compound & space group & case & functional & result \\
\hline
Li$_2$NbS$_6$Ta & No. 146 & - & MACE-MPA-0 (machine-learned potential) & shear modulus (VRH average) 19.42 GPa; VRH Young's modulus 48.85 GPa; C$_{11}$ 73.15 GPa; C$_{12}$ 20.94 GPa; C$_{13}$ 15.75 GPa; C$_{33}$ 54.97 GPa \\
Al$_2$Nb$_3$Rh$_6$Ti & No. 164 & - & PET-OMat-S (machine-learned potential) & shear modulus (VRH average) 16.94 GPa; VRH Young's modulus 49.35 GPa; C$_{11}$ 246.8 GPa; C$_{12}$ 207.3 GPa; C$_{13}$ 130.0 GPa; C$_{33}$ 287.2 GPa \\
AsGa$_2$InSb$_2$ & No. 8 & - & MACE-MPA-0+D3(BJ) (machine-learned potential) & shear modulus (VRH average) 22.43 GPa; VRH Young's modulus 58.63 GPa; ν$_H$ 0.307; theoretical Vickers hardness (H$_v$, empirical model) 3.387 GPa; longitudinal wave velocity of the polycrystalline aggregate 3.811 km s⁻¹; S-wave velocity of the polycrystalline material 2.012 km s⁻¹ \\
anti-Ruddlesden-Popper Ca4Sb2O & I4/mmm & on the lattice of Ca4Bi2O & PET-OMAD-S (machine-learned potential) & shear modulus (VRH average) 31.90 GPa; VRH Young's modulus 77.11 GPa; C$_{11}$ 90.80 GPa; C$_{12}$ 25.92 GPa; C$_{13}$ 21.71 GPa; C$_{33}$ 78.23 GPa \\